## an extra Mg atom in amorphous Zr41Si11N48, relaxed from the largest voids, mean over sites
RPBE on r2SCAN geometries results
remark: the same calculation in r2SCAN missed its lab check; a learned potential made the glass; other atoms move most in some hops; some hops don't start from their lowest state; the glass settled further at some sites; single hops understate the barrier to diffusion
barrier of the easiest single hop: 0.96 eV
solution energy at the easiest hop's saddle (against bulk Mg): 1.31 eV

## Zr_i in amorphous TaC, initially placed in the largest voids and relaxed, averaged over sites
PBEsol on r2SCAN geometries results
remark: the same calculation in r2SCAN missed its lab check; a learned potential made the glass; the glass settled further at some sites; single hops understate the barrier to diffusion
barrier of the easiest single hop: 2.58 eV

## Sb_i in amorphous Ti$_{37}$Al$_{27}$C$_{36}$, initially placed in the largest voids and relaxed, averaged over sites
PBEsol on r2SCAN geometries results
remark: the same calculation in r2SCAN missed its lab check; a learned potential made the glass; other atoms move most in some hops; single hops understate the barrier to diffusion
barrier of the easiest single hop: 1.80 eV

## Zr_i in amorphous W$_{50}$Si$_{20}$N$_{30}$, initially placed in the largest voids and relaxed, averaged over sites
PBEsol on r2SCAN geometries results
remark: the same calculation in r2SCAN missed its lab check; a learned potential made the glass; single hops understate the barrier to diffusion
barrier of the easiest single hop: 2.36 eV
solution energy at the easiest hop's saddle (against bulk Zr): 0.87 eV

## Ge_i in amorphous Ti$_{47}$N$_{33}$O$_{20}$, initially placed in the largest voids and relaxed, averaged over sites
PBEsol on r2SCAN geometries results
remark: the same calculation in r2SCAN missed its lab check; a learned potential made the glass; other atoms move most in some hops; single hops understate the barrier to diffusion
barrier of the easiest single hop: 1.34 eV
solution energy at the easiest hop's saddle (against bulk Ge): 2.53 eV

## Sb_i in amorphous W$_{39}$Si$_{23}$N$_{38}$, initially placed in the largest voids and relaxed, averaged over sites
r2SCAN meta-GGA results
remark: this method missed its lab check; a learned potential made the glass; the glass settled further at some sites; single hops understate the barrier to diffusion
barrier of the easiest single hop: 2.19 eV
solution energy at the easiest hop's saddle (against bulk Sb): 3.69 eV

## Re_i in amorphous NbN, initially placed in the largest voids and relaxed, averaged over sites
r2SCAN meta-GGA results
remark: this method missed its lab check; a learned potential made the glass; other atoms move most in some hops; the glass settled further at some sites; some hops end in hardly any well; single hops understate the barrier to diffusion
barrier of the easiest single hop: 1.97 eV
solution energy at the easiest hop's saddle (against bulk Re): 3.40 eV

## Ag_i in amorphous Pd$_{80}$Si$_{20}$, initially placed in the largest voids and relaxed, averaged over sites
r2SCAN meta-GGA results
remark: this method missed its lab check; a learned potential made the glass; single hops understate the barrier to diffusion
barrier of the easiest single hop: 0.90 eV